Relaxed structures from a DFT study of interstitial O near the interface of amorphous Al2O3 on amorphous In3GaZn2O8

They can include metastable forms and reference structures, such as a clean host or a free molecule. Learned potentials proposed many of the starting structures, and made any amorphous part.

A periodic cell (Al52Ga10In30O159Zn20, charge -1, net moment 1 μB), relaxed in HSE06:
271
Lattice="11 0 0 0 11 0 0 0 26.1985" pbc="T T T"
O 7.525 9.467 0.25
O 0.326 10.07 0.199
In 8.259 3.529 0.366
In 2.584 3.774 0.637
O 5.54 7.193 0.602
Zn 3.569 0.361 0.745
Zn 6.878 0.22 0.782
O 9.237 5.177 1.032
Ga 5.753 5.313 1.036
O 5.986 3.211 1.129
In 3.469 7.481 1.072
O 1.312 7.713 1.115
In 9.368 9.082 1.089
O 3.879 5.235 1.406
In 0.103 6.013 1.399
Zn 0.062 2.432 1.594
O 9.189 2.275 1.71
O 3.276 9.692 1.735
O 3.316 2.047 1.912
Zn 1.337 9.698 1.937
O 1.055 4 2.25
O 5.875 0.139 2.447
O 9.476 7.488 2.43
O 0.88 0.812 2.562
O 8.887 10.479 2.612
Zn 8.485 5.71 2.743
In 5.386 2.142 2.78
O 6.536 5.683 2.759
O 3.914 7.291 3.127
Zn 4.177 5.196 3.41
Ga 10.37 0.084 3.5
Ga 2.376 1.532 3.468
Zn 8.905 2.696 3.554
O 0.603 6.512 3.612
O 0.295 9.442 3.649
In 4.289 9.446 3.567
O 7.183 1.956 3.969
O 9.471 4.484 4.038
Ga 10.23 7.731 4.143
O 4.772 3.524 4.189
O 6.17 8.929 4.177
In 7.3 10.694 4.188
O 3.537 0.337 4.301
In 0.692 4.45 4.303
Zn 2.348 7.112 4.308
O 10.033 1.44 4.635
In 6.497 6.916 4.612
O 2.721 5.276 4.83
O 1.801 2.588 4.864
O 8.585 7.145 5.047
O 3.001 8.692 5.261
Zn 1.239 9.478 5.402
In 6.359 2.878 5.646
O 6.907 4.99 5.692
O 8.819 10.143 5.687
O 10.881 8.1 5.915
O 6.387 0.468 6.02
Zn 4.374 0.487 6.054
In 9.014 4.954 6.089
In 3.181 3.879 6.203
O 0.164 4.875 6.276
O 5.276 6.985 6.321
In 9.2 1.02 6.543
Zn 1.211 1.596 6.51
O 4.56 2.376 6.599
O 8.149 2.936 6.795
In 8.924 8.392 6.94
O 1.157 10.662 6.88
Zn 0.423 6.58 7.079
In 3.954 8.253 7.176
Zn 5.94 5.482 7.338
O 10.639 2.122 7.429
O 4.359 10.289 7.628
O 2.192 2.815 7.733
O 9.39 6.379 7.672
O 1.86 7.749 7.874
In 6.509 10.759 8.044
O 4.248 4.715 8.07
O 7.26 8.755 8.162
Ga 0.963 9.448 8.223
O 8.445 0.557 8.485
In 4.068 2.536 8.698
O 10.251 9.022 8.787
O 6.025 1.73 8.901
In 7.851 2.794 8.915
O 6.906 4.821 8.947
In 0.421 2.966 9.094
Zn 8.693 5.62 9.319
O 4.434 8.061 9.309
O 9.534 3.865 9.815
Zn 2.315 7.501 9.837
O 1.857 9.64 9.824
In 3.979 10.11 9.867
O 3.315 1.082 10.019
In 4.914 5.2 10.056
In 6.64 8.251 10.124
O 6.078 10.308 10.215
O 10.944 1.267 10.273
In 9.264 0.162 10.351
O 1.836 3.651 10.405
Ga 10.219 8.05 10.404
O 8.575 7.184 10.529
Zn 1.557 0.393 10.713
O 4.683 3.256 10.672
O 0.591 6.889 10.683
Zn 6.019 1.582 10.929
O 8.014 1.786 10.943
O 3.244 6.256 11.023
O 6.069 6.473 11.21
Ga 3.106 2.672 11.569
O 9.904 9.539 11.562
In 1.484 5.191 11.788
In 9.342 3.078 11.989
O 3.586 9.488 12.019
In 4.485 7.475 12.24
O 2.093 1.313 12.328
Zn 7.962 6.358 12.29
O 6.178 8.696 12.53
O 5.076 1.304 12.615
O 2.968 4.055 12.795
O 10.943 4.184 12.761
O 8.049 4.533 12.789
Zn 5.259 10.4 12.812
O 10.053 1.427 13.208
Ga 9.888 9.034 13.383
O 8.57 7.747 13.532
Ga 0.858 1.418 13.635
In 2.311 9.225 13.666
O 0.479 8.136 13.767
O 3.475 7.467 13.979
Ga 5.707 2.064 14.151
O 7.519 2.218 14.17
O 5.646 3.915 14.361
Al 7.541 4.046 14.423
Zn 3.766 4.528 14.393
In 6.992 8.61 14.523
O 1.287 10.836 14.492
Al 10.905 4.205 14.577
O 6.129 10.47 14.632
O 1.539 5.384 14.749
O 10.073 5.749 14.786
O 9.426 10.098 14.832
O 0.852 2.713 14.907
Al 0.367 6.921 15.091
In 9.112 1.288 15.168
O 9.291 3.499 15.383
O 7.356 5.613 15.42
O 3.013 9.323 15.696
Al 3.652 7.614 15.825
O 5.192 1.591 15.915
O 4.006 5.789 15.946
O 5.606 7.653 15.876
Al 8.958 6.198 16.08
O 1.809 6.955 16.171
Al 1.807 10.518 16.207
Al 6.088 0.089 16.26
O 2.994 3.5 16.302
Al 5.76 5.817 16.348
O 10.15 7.548 16.3
Al 9.664 9.218 16.395
Al 2.258 5.144 16.536
O 7.942 8.663 16.544
O 7.779 0.469 16.716
Al 1.26 2.572 16.67
O 2.187 1.09 16.83
O 0.263 9.893 16.938
Al 4.518 2.887 16.957
O 0.543 4.28 16.96
O 10.509 1.885 17.152
O 5.715 4.194 17.238
Al 9.716 3.537 17.265
Al 6.478 8.296 17.448
O 5.44 9.852 17.356
O 8.886 5.173 17.546
O 7.995 2.886 17.849
O 3.808 7.745 17.821
O 6.611 6.451 17.911
Al 7.259 4.47 18.085
O 2.59 10.243 18.24
Al 7.866 1.227 18.314
O 2.427 5.325 18.322
Al 4.062 9.388 18.334
O 4.226 2.041 18.454
Al 0.819 9.646 18.622
Al 2.576 1.117 18.676
O 1.493 2.604 18.68
Al 2.649 6.943 18.892
Al 1.029 4.38 19.022
O 10.207 3.54 19.135
O 1.289 8.019 19.102
O 6.432 0.594 19.152
Al 10.822 1.827 19.18
O 6.754 8.564 19.217
O 10.117 9.135 19.227
O 9.244 0.872 19.349
O 0.022 5.794 19.44
O 0.764 0.237 19.463
Al 7.169 6.832 19.649
O 7.442 4.79 19.841
Al 10.619 7.476 19.846
Al 9.41 5.064 19.867
Al 5.061 1.567 19.958
O 8.883 6.843 19.963
O 4.492 9.382 20.132
Al 9.428 10.373 20.238
Al 6.337 10.017 20.27
O 3.332 0.908 20.383
O 3.391 6.79 20.491
O 1.812 4.332 20.839
O 5.891 6.433 20.849
O 5.88 2.871 20.959
O 0.425 1.936 21.125
O 7.928 10.204 21.052
Al 0.899 0.249 21.326
Al 6.105 4.679 21.289
Al 4.775 7.799 21.258
O 5.54 0.402 21.381
O 2.022 9.881 21.526
Al 3.746 10.513 21.457
O 9.763 4.694 21.584
Al 2.889 5.516 21.596
O 0.091 7.489 21.573
O 10.381 10.447 21.691
Al 1.305 3.109 21.999
O 6.106 8.82 21.97
O 4.311 4.61 22.2
Al 6.467 1.722 22.282
Al 1.632 8.188 22.345
Al 0.043 5.795 22.449
O 3.558 8.286 22.545
Al 7.506 9.596 22.64
O 8.123 2.317 22.682
O 1.817 6.329 22.739
O 7.135 4.876 22.814
Al 8.782 4.118 22.94
O 2.694 2.434 22.977
O 0.572 4.052 23.265
O 3.921 10.936 23.271
O 0.929 0.44 23.433
O 8.944 8.946 23.446
Al 10.431 10.056 23.388
Al 4.084 3.407 23.483
O 6.992 0.109 23.557
O 5.53 2.39 23.673
O 9.787 5.937 23.729
Al 2.571 0.872 23.833
O 0.691 8.822 23.837
O 4.966 6.481 24.086
Al 8.481 1.5 24.236
Al 6.507 5.788 24.215
Al 4.086 7.941 24.175
Al 5.359 10.838 24.311
Al 9.211 7.425 24.38
O 9.771 0.333 24.561
O 9.305 3.398 24.579
O 7.511 7.149 24.803
O 5.329 9.133 24.794
Al 0.053 3.84 24.912
Al 0.481 0.608 25.337
O 3.977 3.405 25.277
O 2.772 8.07 25.328
O 2.308 0.633 25.522
O 7.421 1.811 25.635
Al 5.653 2.601 25.576
O 6.573 4.65 25.575
Al 0.964 8.424 25.598
O 5.157 0.773 25.817
O 0.401 2.326 25.833
O 10.205 7.793 25.787
Al 6.494 8.23 25.785
O 1.001 4.923 25.943

A periodic cell (Al52Ga10In30O158Zn20), relaxed in r2SCAN:
270
Lattice="11 0 0 0 11 0 0 0 26.1985" pbc="T T T"
O 7.527 9.463 0.237
O 0.327 10.058 0.185
In 8.233 3.501 0.407
In 2.563 3.759 0.636
O 5.542 7.164 0.619
Zn 6.897 0.224 0.785
Zn 3.573 0.35 0.756
O 9.217 5.169 1.015
Ga 5.741 5.278 1.041
O 5.978 3.183 1.143
In 3.461 7.458 1.08
O 1.305 7.722 1.128
In 9.378 9.079 1.086
O 3.865 5.221 1.417
In 0.091 6.013 1.411
Zn 0.057 2.416 1.605
O 9.188 2.226 1.717
O 3.276 9.68 1.722
O 3.31 2.037 1.909
Zn 1.338 9.692 1.938
O 1.041 3.986 2.245
O 5.871 0.104 2.438
O 9.473 7.469 2.425
O 0.884 0.793 2.554
O 8.886 10.476 2.607
Zn 8.478 5.699 2.739
In 5.357 2.116 2.803
O 6.534 5.638 2.761
O 3.934 7.286 3.143
Zn 4.187 5.209 3.419
Ga 10.369 0.077 3.508
Ga 2.37 1.522 3.467
In 4.32 9.454 3.548
Zn 8.908 2.697 3.556
O 0.611 6.513 3.615
O 0.294 9.431 3.648
O 7.184 1.95 3.952
O 9.478 4.482 4.027
Ga 10.233 7.727 4.144
O 4.756 3.534 4.214
O 6.19 8.92 4.203
In 7.316 10.69 4.188
O 3.586 0.363 4.284
In 0.7 4.444 4.307
Zn 2.348 7.133 4.312
O 10.041 1.45 4.631
In 6.494 6.896 4.603
O 2.716 5.296 4.821
O 1.811 2.58 4.869
O 8.598 7.131 5.049
O 3.008 8.718 5.257
Zn 1.238 9.488 5.399
In 6.372 2.867 5.649
O 6.917 4.984 5.69
O 8.856 10.136 5.676
O 10.904 8.095 5.92
O 6.411 0.472 6.032
Zn 4.387 0.462 6.053
In 9.029 4.952 6.09
In 3.212 3.876 6.168
O 0.182 4.864 6.294
O 5.256 6.951 6.314
Zn 1.234 1.598 6.514
In 9.227 1.007 6.556
O 4.567 2.347 6.598
O 8.163 2.934 6.796
In 8.94 8.388 6.939
O 1.146 10.672 6.882
Zn 0.456 6.572 7.073
In 3.954 8.242 7.171
Zn 5.958 5.479 7.336
O 10.652 2.17 7.393
O 4.37 10.291 7.641
O 2.204 2.836 7.738
O 9.417 6.385 7.676
O 1.864 7.742 7.887
O 4.26 4.709 8.065
O 7.242 8.745 8.129
In 6.537 10.768 8.062
Ga 0.958 9.446 8.223
O 8.474 0.574 8.523
In 4.094 2.537 8.679
O 10.246 9.03 8.798
O 6.041 1.731 8.928
In 7.875 2.805 8.912
O 6.918 4.839 8.953
In 0.441 3.012 9.059
Zn 8.702 5.653 9.306
O 4.438 8.027 9.318
O 9.559 3.917 9.818
Zn 2.3 7.489 9.849
O 1.872 9.637 9.822
In 3.992 10.119 9.854
O 3.313 1.109 10.013
In 4.905 5.223 10.041
In 6.626 8.222 10.085
O 10.972 1.288 10.226
O 6.097 10.292 10.252
In 9.271 0.214 10.434
Ga 10.219 8.078 10.427
O 1.762 3.664 10.49
O 8.567 7.204 10.525
Zn 1.554 0.392 10.667
O 4.686 3.27 10.689
O 0.593 6.924 10.725
Zn 6.034 1.694 10.955
O 8.019 1.865 10.972
O 3.22 6.239 11.055
O 6.056 6.464 11.236
Ga 3.085 2.669 11.522
O 9.926 9.557 11.61
In 9.364 3.231 11.941
In 1.47 5.228 11.897
O 3.655 9.518 11.989
Zn 7.937 6.349 12.24
O 2.186 1.226 12.323
In 4.445 7.464 12.266
O 6.183 8.657 12.524
O 5.199 1.271 12.665
Zn 5.407 10.397 12.704
O 2.926 3.969 12.829
O 7.944 4.541 12.79
O 10.747 4.532 12.854
O 10.125 1.511 13.032
Ga 9.918 9.019 13.43
O 8.618 7.701 13.512
Ga 0.921 1.492 13.559
In 2.373 9.421 13.621
O 0.563 8.238 13.809
O 3.389 7.551 13.999
Ga 5.803 1.986 14.224
O 7.61 2.221 14.356
O 5.654 3.831 14.416
Zn 3.774 4.41 14.401
In 6.989 8.513 14.446
Al 7.548 4.08 14.46
O 1.179 10.905 14.505
Al 10.909 4.426 14.668
O 1.462 5.374 14.681
O 6.285 10.434 14.676
O 0.762 2.778 14.825
O 9.33 10.15 14.799
In 9.383 1.43 15.027
Al 0.76 6.977 15.042
O 9.295 3.815 15.319
O 7.281 5.635 15.435
O 10.196 6.315 15.412
O 3.033 9.441 15.676
O 3.984 5.814 15.873
Al 3.587 7.68 15.859
O 5.649 7.675 15.88
O 5.314 1.529 16.017
Al 1.721 10.514 16.207
Al 6.188 0.011 16.31
O 2.974 3.498 16.252
Al 8.71 6.346 16.285
Al 5.697 5.802 16.367
O 1.864 7.113 16.389
Al 2.24 5.228 16.463
Al 9.332 9.731 16.532
Al 1.219 2.583 16.583
O 8.269 8.194 16.618
O 2.098 1.09 16.826
O 8.001 0.005 16.94
O 10.383 1.883 16.868
O 0.505 4.262 16.921
O 0.118 9.844 16.935
Al 4.484 2.846 16.958
Al 9.68 3.559 17.209
O 5.645 4.179 17.269
O 5.497 9.799 17.366
Al 6.5 8.226 17.466
O 8.796 5.149 17.626
O 7.938 2.782 17.715
O 3.884 7.755 17.825
O 6.572 6.429 17.921
Al 7.195 4.355 18.116
O 2.538 10.214 18.204
O 2.427 5.298 18.274
Al 4.056 9.405 18.316
Al 7.914 1.164 18.354
O 4.15 2.01 18.454
Al 0.761 9.634 18.637
Al 2.499 1.095 18.686
O 1.393 2.578 18.67
Al 2.607 6.957 18.784
Al 1.03 4.384 18.976
O 6.419 0.599 19.113
O 10.133 3.489 19.084
O 1.24 8.014 19.111
O 6.81 8.556 19.207
O 10.06 9.13 19.246
O 9.275 0.894 19.418
Al 10.832 1.863 19.43
O 10.982 5.77 19.382
O 0.754 0.229 19.503
Al 7.146 6.806 19.664
O 7.406 4.719 19.849
Al 9.373 5.03 19.836
Al 10.59 7.451 19.858
Al 5.022 1.553 19.956
O 8.857 6.807 19.97
O 4.485 9.378 20.101
Al 6.326 9.991 20.27
Al 9.417 10.363 20.291
O 3.276 0.892 20.397
O 3.346 6.793 20.42
O 1.786 4.306 20.802
O 5.854 6.403 20.825
O 5.852 2.835 20.957
O 7.904 10.225 21.074
O 0.407 1.926 21.191
Al 4.736 7.772 21.218
O 5.509 0.374 21.349
Al 6.065 4.645 21.289
Al 0.917 0.219 21.416
Al 2.871 5.513 21.529
O 2.022 9.827 21.515
Al 3.737 10.492 21.459
O 9.762 4.657 21.552
O 0.054 7.462 21.578
O 10.38 10.424 21.725
O 6.095 8.784 21.923
Al 1.322 3.118 22.023
O 4.289 4.607 22.153
Al 6.452 1.677 22.299
Al 1.623 8.159 22.337
Al 0.023 5.77 22.447
O 3.559 8.236 22.537
O 8.117 2.294 22.669
O 1.805 6.301 22.704
Al 7.466 9.572 22.651
O 7.116 4.862 22.799
Al 8.767 4.113 22.923
O 2.71 2.448 22.975
O 0.563 4.052 23.272
O 3.918 10.915 23.272
O 0.973 0.441 23.404
Al 10.39 10.006 23.415
O 6.932 0.081 23.536
Al 4.087 3.442 23.486
O 8.909 8.913 23.456
O 5.528 2.414 23.667
O 9.743 5.893 23.712
Al 2.602 0.892 23.85
O 0.681 8.803 23.831
O 4.928 6.397 24.101
Al 6.492 5.749 24.22
Al 4.076 7.877 24.172
Al 8.535 1.556 24.25
Al 5.339 10.786 24.337
Al 9.184 7.383 24.391
O 9.787 0.33 24.55
O 9.296 3.367 24.568
O 7.487 7.112 24.816
O 5.321 9.075 24.788
Al 0.037 3.844 24.923
Al 0.493 0.603 25.34
O 3.965 3.4 25.28
O 2.758 8.032 25.317
O 2.313 0.636 25.532
O 7.425 1.784 25.632
Al 5.648 2.593 25.57
O 6.559 4.598 25.566
Al 0.963 8.399 25.596
O 5.147 0.76 25.814
O 0.4 2.326 25.835
O 10.202 7.761 25.779
Al 6.493 8.208 25.809
O 0.985 4.944 25.935
